Simulation summary

| compound | space group | functional | remark | excess enthalpy over a mechanical mixture of I4/mmm SrAu2Zn2 and I4/mmm SrNi2Zn2 [meV atom⁻¹] |
|---|---|---|---|---|
| orthorhombic SrNiAuZn2 | #63 | HSEsol | doubtful | -14.40 |
| orthorhombic Sr2Ni3AuZn4 | #38 | r²SCAN | doubtful | -5.255 |